| Formula | Space group | System | Theory | Remark | Mass-weighted displacement ΔQ between the charge states (+1/0) [amu^½ Å] | Largest displacement of an atom between the charge states (+1/0) [Å] |
|---|---|---|---|---|---|---|
| 4H-SiC | P63mc | vanadium (V, which isn't a vacancy) on Si's site next to a vacancy of C, on the hexagonal site of C and the hexagonal site of Si, net spin 2 μB at charge +1 and 1 μB at charge 0 | r²SCAN | the spin is unsure | 1.35 | 0.12 |